Computed values

initially bare Si(111), with adatoms and rest atoms (2×2), after adsorbing 10.4 H per nm² (1.53 nm² cell) was studied in r2SCAN+rVV10 (remark: a rebuilt layer, which a real surface needn't reach; this method missed its lab check on level shifts), where its E$_v$ of the slab's upper half relative to E$_{vac}$ equals -4.91 eV and its LUMO level of the upper half of the slab relative to vacuum equals -3.63 eV.